DFT results

At the PBEsol ΔSCF on r²SCAN+rVV10 geometries level, a surface Al atom (bonded to 3 O, and to N of the adsorbate; 0.6 Å above the adsorbate-free surface's top heavy atom; one of 2 alike) beside reacted SiMe2(NMe2)2 (split into C4H12NSi (on Al and O) and C2H6N (on Al)) on bare α-Al2O3(0001) (coverage 0.73 per nm²) (remark: its lab check passed, but had no case like this; its calibration, in a metal, may not carry over; other products may be lower) shows an Al 2p3/2 binding energy (referenced to the vacuum level of the adsorbate-free surface, calibrated to one measured line) of 77.80 eV.